Relaxed structures from a DFT study of the reaction OH* + HCOOH → O2CH* + H2O (surface group's replacement) on hydroxylated wurtzite ZnO(0001), with 5.6 bridging OH per nm²

They can include metastable forms and reference structures, such as a clean host or a free molecule. Learned potentials proposed many of the starting structures, and made any amorphous part.

A slab (CH14O56Zn48), relaxed in r2SCAN+rVV10 with the first 54 atoms held:
119
Lattice="11.174 0 0 -5.587 9.677 0 0 0 27.5" pbc="T T F"
H 0.863 1.576 6
H 6.45 1.576 6
H 0.863 4.802 6
H 6.45 4.802 6
H 0.863 8.027 6
H 6.45 8.027 6
O 0.86 1.577 6.964
O 6.447 1.577 6.964
O 3.672 3.197 6.997
O 9.259 3.197 6.997
O 0.86 4.803 6.964
O 6.447 4.803 6.964
O -1.915 6.423 6.997
O 3.672 6.423 6.997
O 0.86 8.028 6.964
O 6.447 8.029 6.964
O -1.915 9.648 6.997
O 3.672 9.648 6.997
Zn 4.475 1.585 7.592
Zn 10.062 1.585 7.592
Zn 1.898 3.19 7.626
Zn 7.486 3.19 7.626
Zn -1.112 4.81 7.592
Zn 4.475 4.81 7.592
Zn -3.688 6.416 7.626
Zn 1.898 6.416 7.626
Zn -1.112 8.036 7.592
Zn 4.475 8.036 7.592
Zn -3.688 9.642 7.626
Zn 1.898 9.642 7.626
O 4.606 1.587 9.586
O 10.193 1.587 9.586
O 1.752 3.179 9.559
O 7.339 3.179 9.559
O -0.981 4.812 9.586
O 4.606 4.812 9.586
O 1.752 6.405 9.559
O 7.339 6.405 9.559
O -0.981 8.038 9.586
O 4.606 8.038 9.586
O -3.836 9.63 9.559
O 1.752 9.63 9.559
Zn 3.638 3.2 10.166
Zn 9.225 3.2 10.166
Zn -1.949 6.425 10.166
Zn 3.638 6.425 10.166
Zn -1.949 9.651 10.166
Zn 3.638 9.651 10.166
Zn 0.864 1.565 10.272
Zn 6.451 1.565 10.272
Zn 0.864 4.791 10.272
Zn 6.451 4.79 10.272
Zn 0.864 8.016 10.272
Zn 6.451 8.016 10.272
O 3.599 3.162 12.132
O 9.213 3.223 12.13
O -2.007 6.383 12.133
O 3.573 6.406 12.126
O -2.004 9.627 12.132
O 3.584 9.644 12.122
O 0.895 1.566 12.222
O 6.477 1.606 12.242
O 0.893 4.792 12.235
O 6.444 4.81 12.216
O 0.888 8.043 12.236
O 6.452 8.046 12.22
Zn 4.554 1.552 12.703
Zn 10.155 1.582 12.67
Zn 4.535 4.795 12.698
Zn -1.04 8.005 12.661
Zn 4.541 8.02 12.689
Zn -0.997 4.815 12.78
Zn 7.409 3.239 12.903
Zn 7.34 6.428 12.91
Zn 1.792 9.664 12.921
Zn 1.791 3.172 12.951
Zn 1.773 6.409 12.957
Zn -3.81 9.638 12.973
O 10.104 1.558 14.58
O 4.484 4.757 14.626
O -1.048 7.929 14.586
O 4.464 7.995 14.609
O 4.581 1.466 14.652
O -0.963 4.844 14.732
O 1.853 3.113 14.938
O 7.459 3.312 14.903
O 7.291 6.436 14.889
O 7.366 0.057 14.975
O 1.741 6.453 14.954
O -3.783 9.609 14.969
Zn 3.743 3.104 15.328
Zn -1.998 6.375 15.279
Zn -1.873 9.538 15.342
Zn 3.717 9.638 15.317
Zn 6.379 1.735 15.376
Zn -1.814 3.185 15.375
Zn 3.657 6.379 15.354
Zn 0.731 8.094 15.394
Zn 0.663 1.517 15.602
Zn 6.236 4.839 15.554
Zn 6.209 8.009 15.581
Zn 0.8 4.659 15.656
O -0.31 2.978 16.673
O 5.366 3.077 16.661
O 5.243 6.355 16.692
O 5.258 9.552 16.683
O -0.552 8.989 16.851
O -1.546 6.618 17.282
H -1.2 7.562 17.3
O 1.062 5.531 17.482
H -0.749 6.089 17.479
H 5.294 3.066 17.619
H -0.116 3.184 17.611
H 5.14 6.353 17.647
H -0.278 9.567 17.568
H 5.164 9.633 17.636
C 1.206 4.954 18.628
O 0.79 3.851 18.969
H 1.766 5.566 19.364

A slab (CH12O55Zn48), relaxed in r2SCAN+rVV10 with the first 54 atoms held:
116
Lattice="11.174 0 0 -5.587 9.677 0 0 0 27.5" pbc="T T F"
H 0.863 1.576 6
H 6.45 1.576 6
H 0.863 4.802 6
H 6.45 4.801 6
H 0.863 8.027 6
H 6.45 8.027 6
O 0.86 1.577 6.964
O 6.447 1.577 6.964
O 3.672 3.197 6.997
O 9.259 3.197 6.997
O 0.86 4.803 6.964
O 6.447 4.803 6.964
O -1.915 6.423 6.997
O 3.672 6.423 6.997
O 0.86 8.028 6.964
O 6.447 8.029 6.964
O -1.915 9.648 6.997
O 3.672 9.649 6.997
Zn 4.475 1.585 7.592
Zn 10.062 1.585 7.592
Zn 1.898 3.19 7.625
Zn 7.486 3.19 7.625
Zn -1.112 4.81 7.592
Zn 4.475 4.81 7.592
Zn -3.689 6.416 7.625
Zn 1.899 6.416 7.625
Zn -1.112 8.036 7.592
Zn 4.475 8.036 7.592
Zn -3.689 9.642 7.625
Zn 1.898 9.642 7.625
O 4.606 1.587 9.586
O 10.193 1.587 9.586
O 1.751 3.179 9.559
O 7.339 3.179 9.559
O -0.981 4.812 9.586
O 4.606 4.812 9.586
O 1.752 6.405 9.559
O 7.339 6.405 9.559
O -0.981 8.038 9.586
O 4.606 8.038 9.586
O -3.836 9.63 9.559
O 1.751 9.63 9.559
Zn 3.638 3.2 10.166
Zn 9.225 3.2 10.166
Zn -1.949 6.425 10.166
Zn 3.638 6.425 10.166
Zn -1.949 9.651 10.166
Zn 3.638 9.651 10.166
Zn 0.864 1.565 10.272
Zn 6.451 1.565 10.272
Zn 0.864 4.791 10.272
Zn 6.451 4.79 10.272
Zn 0.864 8.016 10.272
Zn 6.451 8.016 10.272
O 3.583 3.176 12.13
O 9.182 3.21 12.134
O -2.006 6.404 12.133
O 3.577 6.413 12.126
O -1.992 9.619 12.139
O 3.6 9.651 12.117
O 0.903 1.571 12.228
O 6.469 1.6 12.224
O 0.883 4.8 12.239
O 6.455 4.791 12.22
O 0.882 8.037 12.24
O 6.465 8.045 12.22
Zn 4.554 1.566 12.688
Zn 10.159 1.592 12.667
Zn -1.024 4.812 12.739
Zn 4.545 4.796 12.684
Zn -1.036 8.004 12.712
Zn 4.553 8.026 12.677
Zn 7.341 6.416 12.912
Zn 1.796 9.671 12.9
Zn 1.783 3.185 12.959
Zn 7.379 3.204 12.958
Zn 1.779 6.414 12.952
Zn -3.798 9.637 12.969
O 4.542 1.519 14.62
O 10.148 1.588 14.585
O 4.492 4.777 14.609
O 4.504 8.015 14.598
O -1.025 4.831 14.682
O -1.031 7.927 14.659
O 7.423 0.047 14.901
O 7.287 6.416 14.885
O 1.807 3.176 14.968
O 7.404 3.222 14.96
O 1.77 6.454 14.968
O -3.763 9.62 14.975
Zn 3.72 3.143 15.313
Zn 9.317 3.183 15.341
Zn -2.004 6.375 15.324
Zn 3.697 6.403 15.325
Zn -1.846 9.573 15.334
Zn 3.744 9.657 15.286
Zn 0.774 8.121 15.406
Zn 0.69 1.55 15.583
Zn 6.287 1.608 15.552
Zn 0.722 4.762 15.597
Zn 6.237 4.806 15.561
Zn 6.242 8.013 15.568
O -0.321 3.079 16.703
O 5.293 3.139 16.685
O 5.254 6.383 16.692
O -0.221 9.517 16.672
O 5.286 9.601 16.679
O -1.808 6.386 17.329
O 0.396 5.882 17.352
H 5.178 3.122 17.638
H 5.14 6.37 17.646
H -0.328 9.413 17.621
H 5.156 9.601 17.631
H -0.407 3.14 17.658
C -0.688 6.223 17.88
H -0.663 6.415 18.971

A slab (CH12O55Zn48), relaxed in r2SCAN+rVV10 with the first 54 atoms held:
116
Lattice="11.174 0 0 -5.587 9.677 0 0 0 27.5" pbc="T T F"
H 0.863 1.576 6
H 6.45 1.576 6
H 0.863 4.802 6
H 6.45 4.801 6
H 0.863 8.027 6
H 6.45 8.027 6
O 0.86 1.577 6.964
O 6.447 1.577 6.964
O 3.672 3.197 6.997
O 9.259 3.197 6.997
O 0.86 4.803 6.964
O 6.447 4.803 6.964
O -1.915 6.423 6.997
O 3.672 6.423 6.997
O 0.86 8.028 6.964
O 6.447 8.029 6.964
O -1.915 9.648 6.997
O 3.672 9.649 6.997
Zn 4.475 1.585 7.592
Zn 10.062 1.585 7.592
Zn 1.898 3.19 7.625
Zn 7.486 3.19 7.625
Zn -1.112 4.81 7.592
Zn 4.475 4.81 7.592
Zn -3.689 6.416 7.625
Zn 1.899 6.416 7.625
Zn -1.112 8.036 7.592
Zn 4.475 8.036 7.592
Zn -3.689 9.642 7.625
Zn 1.898 9.642 7.625
O 4.606 1.587 9.586
O 10.193 1.587 9.586
O 1.751 3.179 9.559
O 7.339 3.179 9.559
O -0.981 4.812 9.586
O 4.606 4.812 9.586
O 1.752 6.405 9.559
O 7.339 6.405 9.559
O -0.981 8.038 9.586
O 4.606 8.038 9.586
O -3.836 9.63 9.559
O 1.751 9.63 9.559
Zn 3.638 3.2 10.166
Zn 9.225 3.2 10.166
Zn -1.949 6.425 10.166
Zn 3.638 6.425 10.166
Zn -1.949 9.651 10.166
Zn 3.638 9.651 10.166
Zn 0.864 1.565 10.272
Zn 6.451 1.565 10.272
Zn 0.864 4.791 10.272
Zn 6.451 4.79 10.272
Zn 0.864 8.016 10.272
Zn 6.451 8.016 10.272
O 9.192 -0.001 12.141
O 3.628 3.167 12.124
O 9.207 3.213 12.121
O -2.012 6.394 12.122
O 3.57 6.418 12.147
O -2.005 9.622 12.129
O 0.87 1.548 12.23
O 6.474 1.583 12.221
O 0.897 4.802 12.247
O 6.444 4.807 12.204
O 0.896 8.032 12.247
O 6.449 8.048 12.221
Zn 4.565 1.541 12.704
Zn -1.024 4.812 12.74
Zn 4.551 4.804 12.712
Zn -1.04 8.005 12.669
Zn 4.545 8.04 12.696
Zn 10.143 1.614 12.763
Zn 1.811 3.15 12.873
Zn 7.393 3.218 12.892
Zn 7.336 6.42 12.905
Zn 1.8 9.666 12.924
Zn 1.775 6.417 12.978
Zn -3.799 9.63 12.98
O 4.58 1.445 14.639
O 4.505 4.782 14.641
O -1.041 7.911 14.588
O 4.461 8.049 14.626
O 10.101 1.694 14.7
O -0.977 4.863 14.68
O 1.896 3.089 14.848
O 7.409 3.261 14.84
O 7.276 6.436 14.866
O 7.393 0.044 14.953
O -3.767 9.614 14.98
O 1.739 6.42 15.08
Zn 9.319 0.031 15.332
Zn 3.783 3.102 15.296
Zn -2.007 6.396 15.293
Zn 3.714 6.405 15.35
Zn 6.364 1.696 15.424
Zn 0.825 4.653 15.399
Zn 0.711 8.132 15.447
Zn -1.847 9.525 15.388
Zn -1.886 3.323 15.5
Zn 0.712 1.564 15.589
Zn 6.295 4.804 15.591
Zn 6.231 8.025 15.566
O 5.36 3.096 16.646
O 0.012 3.257 16.709
O 5.283 6.408 16.708
O 5.29 9.646 16.701
O -0.392 9.217 16.801
O 8.418 4.318 17.26
O -1.874 6.388 17.315
H -0.704 8.68 17.537
H 5.315 2.979 17.598
H -0.072 3.328 17.663
H 5.17 6.411 17.662
H 5.17 9.644 17.654
C -2.341 5.344 17.846
H -2.393 5.351 18.952

A slab (CH12O55Zn48), relaxed in r2SCAN+rVV10 with the first 54 atoms held:
116
Lattice="11.174 0 0 -5.587 9.677 0 0 0 27.5" pbc="T T F"
H 0.863 1.576 6
H 6.45 1.576 6
H 0.863 4.802 6
H 6.45 4.802 6
H 0.863 8.027 6
H 6.45 8.027 6
O 0.86 1.577 6.964
O 6.447 1.577 6.964
O 3.672 3.197 6.997
O 9.259 3.197 6.997
O 0.86 4.803 6.964
O 6.447 4.803 6.964
O -1.915 6.423 6.997
O 3.672 6.423 6.997
O 0.86 8.028 6.964
O 6.447 8.029 6.964
O -1.915 9.648 6.997
O 3.672 9.648 6.997
Zn 4.475 1.585 7.592
Zn 10.062 1.585 7.592
Zn 1.898 3.19 7.626
Zn 7.486 3.19 7.626
Zn -1.112 4.81 7.592
Zn 4.475 4.81 7.592
Zn -3.688 6.416 7.626
Zn 1.898 6.416 7.626
Zn -1.112 8.036 7.592
Zn 4.475 8.036 7.592
Zn -3.688 9.642 7.626
Zn 1.898 9.642 7.626
O 4.606 1.587 9.586
O 10.193 1.587 9.586
O 1.752 3.179 9.559
O 7.339 3.179 9.559
O -0.981 4.812 9.586
O 4.606 4.812 9.586
O 1.752 6.405 9.559
O 7.339 6.405 9.559
O -0.981 8.038 9.586
O 4.606 8.038 9.586
O -3.836 9.63 9.559
O 1.752 9.63 9.559
Zn 3.638 3.2 10.166
Zn 9.225 3.2 10.166
Zn -1.949 6.425 10.166
Zn 3.638 6.425 10.166
Zn -1.949 9.651 10.166
Zn 3.638 9.651 10.166
Zn 0.864 1.565 10.272
Zn 6.451 1.565 10.272
Zn 0.864 4.791 10.272
Zn 6.451 4.79 10.272
Zn 0.864 8.016 10.272
Zn 6.451 8.016 10.272
O 3.575 3.174 12.132
O 9.18 3.208 12.128
O -2 6.388 12.138
O 3.586 6.41 12.123
O -1.998 9.62 12.138
O 3.6 9.641 12.108
O 0.903 1.567 12.224
O 6.465 1.612 12.222
O 6.456 4.794 12.223
O 6.478 8.04 12.22
O 0.875 8.052 12.237
O 0.884 4.803 12.255
Zn 4.553 1.564 12.689
Zn 10.155 1.587 12.657
Zn 4.547 4.788 12.688
Zn -1.047 8.004 12.701
Zn 4.566 8.027 12.67
Zn -1.03 4.793 12.758
Zn 7.389 0.011 12.89
Zn 1.788 6.438 12.917
Zn 7.347 6.413 12.925
Zn 1.779 3.17 12.964
Zn 7.386 3.209 12.97
Zn -3.804 9.638 12.984
O 4.534 1.516 14.619
O 10.128 1.558 14.557
O 4.476 4.762 14.614
O -1.042 7.921 14.647
O 4.52 8 14.585
O -1.008 4.78 14.714
O 7.422 0.073 14.886
O 7.313 6.405 14.904
O 1.779 3.169 14.995
O 7.411 3.23 14.963
O 1.78 6.516 14.953
O -3.772 9.623 14.986
Zn 3.703 3.129 15.328
Zn -1.976 6.351 15.326
Zn 3.716 6.404 15.321
Zn -1.86 9.57 15.337
Zn 3.74 9.634 15.289
Zn 9.323 3.129 15.417
Zn 0.807 4.832 15.43
Zn 0.758 8.178 15.369
Zn 6.285 1.626 15.55
Zn 0.628 1.524 15.626
Zn 6.235 4.793 15.568
Zn 6.248 7.996 15.586
O 5.281 3.126 16.685
O 5.265 6.35 16.688
O -0.231 9.516 16.662
O 5.249 9.505 16.671
O -0.575 2.671 16.885
O -1.57 6.377 17.309
H -0.228 3.387 17.424
O 0.469 5.389 17.378
H 10.72 0.058 17.596
H 5.183 3.097 17.641
H 5.148 6.368 17.641
H -0.344 9.37 17.606
C -0.534 5.96 17.881
H -0.496 6.113 18.975

A slab (CH12O55Zn48), relaxed in r2SCAN+rVV10 with the first 54 atoms held:
116
Lattice="11.174 0 0 -5.587 9.677 0 0 0 27.5" pbc="T T F"
H 0.863 1.576 6
H 6.45 1.576 6
H 0.863 4.802 6
H 6.45 4.802 6
H 0.863 8.027 6
H 6.45 8.027 6
O 0.86 1.577 6.964
O 6.447 1.577 6.964
O 3.672 3.197 6.997
O 9.259 3.197 6.997
O 0.86 4.803 6.964
O 6.447 4.803 6.964
O -1.915 6.423 6.997
O 3.672 6.423 6.997
O 0.86 8.028 6.964
O 6.447 8.029 6.964
O -1.915 9.648 6.997
O 3.672 9.648 6.997
Zn 4.475 1.585 7.592
Zn 10.062 1.585 7.592
Zn 1.898 3.19 7.626
Zn 7.486 3.19 7.626
Zn -1.112 4.81 7.592
Zn 4.475 4.81 7.592
Zn -3.688 6.416 7.626
Zn 1.898 6.416 7.626
Zn -1.112 8.036 7.592
Zn 4.475 8.036 7.592
Zn -3.688 9.642 7.626
Zn 1.898 9.642 7.626
O 4.606 1.587 9.586
O 10.193 1.587 9.586
O 1.752 3.179 9.559
O 7.339 3.179 9.559
O -0.981 4.812 9.586
O 4.606 4.812 9.586
O 1.752 6.405 9.559
O 7.339 6.405 9.559
O -0.981 8.038 9.586
O 4.606 8.038 9.586
O -3.836 9.63 9.559
O 1.752 9.63 9.559
Zn 3.638 3.2 10.166
Zn 9.225 3.2 10.166
Zn -1.949 6.425 10.166
Zn 3.638 6.425 10.166
Zn -1.949 9.651 10.166
Zn 3.638 9.651 10.166
Zn 0.864 1.565 10.272
Zn 6.451 1.565 10.272
Zn 0.864 4.791 10.272
Zn 6.451 4.79 10.272
Zn 0.864 8.016 10.272
Zn 6.451 8.016 10.272
O 3.603 3.164 12.137
O 9.171 3.212 12.127
O -2.016 6.438 12.119
O 3.572 6.424 12.149
O -1.969 9.623 12.12
O 3.624 9.664 12.128
O 0.885 1.566 12.22
O 6.464 1.598 12.23
O 0.898 4.797 12.246
O 6.446 4.777 12.219
O 6.446 8.023 12.203
O 0.896 8.026 12.251
Zn 4.559 1.548 12.744
Zn 10.15 1.615 12.703
Zn -1.038 4.83 12.666
Zn 4.543 4.8 12.698
Zn -1.029 8.02 12.732
Zn 4.557 8.034 12.727
Zn 1.798 3.161 12.921
Zn 7.33 6.407 12.904
Zn -3.782 9.611 12.897
Zn 1.811 9.675 12.886
Zn 7.376 3.199 12.976
Zn 1.778 6.411 12.979
O 10.161 1.702 14.638
O 4.456 4.785 14.628
O -1.036 4.916 14.585
O 4.521 1.471 14.678
O -0.995 7.956 14.673
O 4.527 8.053 14.657
O -3.757 9.586 14.845
O 7.473 0.058 14.875
O 1.805 3.11 14.949
O 7.267 6.387 14.859
O 7.41 3.217 14.975
O 1.741 6.414 15.082
Zn 9.371 0.047 15.304
Zn 3.73 3.123 15.321
Zn -2.018 6.421 15.288
Zn 0.77 1.465 15.432
Zn -1.846 3.304 15.383
Zn 0.715 4.7 15.444
Zn 3.721 6.434 15.355
Zn 0.803 8.169 15.394
Zn -1.887 9.515 15.476
Zn 6.292 1.595 15.575
Zn 6.229 4.804 15.563
Zn 6.326 8.029 15.638
O 10.947 0.068 16.655
O 5.293 3.17 16.694
O 5.284 6.411 16.719
O -0.09 9.555 16.696
O -0.382 3.601 16.794
O -2.942 8.355 17.216
O -1.896 6.369 17.316
H -0.697 4.137 17.53
H 10.908 0.192 17.607
H 5.176 3.167 17.648
H 5.169 6.396 17.673
H -0.163 9.475 17.651
C -2.451 7.379 17.829
H -2.507 7.387 18.935

A slab (CH12O55Zn48), relaxed in r2SCAN+rVV10 with the first 54 atoms held:
116
Lattice="11.174 0 0 -5.587 9.677 0 0 0 27.5" pbc="T T F"
H 0.863 1.576 6
H 6.45 1.576 6
H 0.863 4.802 6
H 6.45 4.801 6
H 0.863 8.027 6
H 6.45 8.027 6
O 0.86 1.577 6.964
O 6.447 1.577 6.964
O 3.672 3.197 6.997
O 9.259 3.197 6.997
O 0.86 4.803 6.964
O 6.447 4.803 6.964
O -1.915 6.423 6.997
O 3.672 6.423 6.997
O 0.86 8.028 6.964
O 6.447 8.029 6.964
O -1.915 9.648 6.997
O 3.672 9.649 6.997
Zn 4.475 1.585 7.592
Zn 10.062 1.585 7.592
Zn 1.898 3.19 7.625
Zn 7.486 3.19 7.625
Zn -1.112 4.81 7.592
Zn 4.475 4.81 7.592
Zn -3.689 6.416 7.625
Zn 1.899 6.416 7.625
Zn -1.112 8.036 7.592
Zn 4.475 8.036 7.592
Zn -3.689 9.642 7.625
Zn 1.898 9.642 7.625
O 4.606 1.587 9.586
O 10.193 1.587 9.586
O 1.751 3.179 9.559
O 7.339 3.179 9.559
O -0.981 4.812 9.586
O 4.606 4.812 9.586
O 1.752 6.405 9.559
O 7.339 6.405 9.559
O -0.981 8.038 9.586
O 4.606 8.038 9.586
O -3.836 9.63 9.559
O 1.751 9.63 9.559
Zn 3.638 3.2 10.166
Zn 9.225 3.2 10.166
Zn -1.949 6.425 10.166
Zn 3.638 6.425 10.166
Zn -1.949 9.651 10.166
Zn 3.638 9.651 10.166
Zn 0.864 1.565 10.272
Zn 6.451 1.565 10.272
Zn 0.864 4.791 10.272
Zn 6.451 4.79 10.272
Zn 0.864 8.016 10.272
Zn 6.451 8.016 10.272
O 3.597 3.133 12.147
O 9.212 3.256 12.146
O -1.983 6.428 12.14
O 3.616 6.387 12.117
O -1.996 9.612 12.133
O 3.588 9.663 12.128
O 0.876 1.588 12.212
O 0.855 4.771 12.239
O 6.461 4.805 12.209
O 0.929 8.034 12.224
O 6.44 8.034 12.206
O 6.447 1.599 12.257
Zn 10.145 1.607 12.682
Zn 4.556 4.763 12.686
Zn -0.991 8.025 12.704
Zn 4.537 8.03 12.688
Zn 4.535 1.523 12.777
Zn -1.026 4.859 12.837
Zn 7.399 3.225 12.902
Zn 1.802 6.375 12.882
Zn 7.359 6.429 12.893
Zn -3.827 9.643 12.904
Zn 1.792 9.667 12.932
Zn 1.787 3.173 12.962
O 10.082 1.628 14.6
O 4.534 4.68 14.613
O -0.849 8.021 14.626
O 4.45 8.013 14.612
O 4.51 1.364 14.75
O -1.049 4.989 14.814
O 1.853 6.31 14.849
O 7.434 3.287 14.904
O 7.3 6.446 14.851
O -3.888 9.642 14.861
O 7.377 0.064 14.975
O 1.827 3.129 14.962
Zn 3.74 6.333 15.296
Zn 3.727 9.672 15.325
Zn 6.345 1.706 15.396
Zn 3.731 3.07 15.351
Zn -1.839 3.265 15.362
Zn -1.992 6.597 15.404
Zn 0.93 7.978 15.37
Zn -2.012 9.431 15.38
Zn 6.281 4.838 15.52
Zn 6.227 8.03 15.524
Zn 0.652 1.549 15.57
Zn 0.779 4.731 15.607
O 5.358 3.039 16.68
O -0.329 3.067 16.695
O 5.288 6.336 16.671
O 5.28 9.599 16.681
O -2.19 8.023 16.828
O 1.136 7.785 17.343
O 0.852 5.541 17.501
H -2.908 8.022 17.467
H 5.28 2.917 17.63
H -0.298 3.335 17.617
H 5.123 6.278 17.616
H 5.121 9.641 17.628
C 1.025 6.696 17.96
H 1.092 6.771 19.061
